Simulation summary

- monoclinic HfO2 in P21/c, C on O's site next to Sn on Hf's site, on the O site with 3 Hf neighbours at a mean 2.08 Å, net spin 1 μB at charge +1 and 2 μB at charge 0: HSE06 (remark: one charge is never the lowest (negative U); the spin is unsure; from an extrapolated curve; such values missed their lab check) energy released on relaxing charge state 0 from the equilibrium geometry of charge state +1 to its own 4.18 eV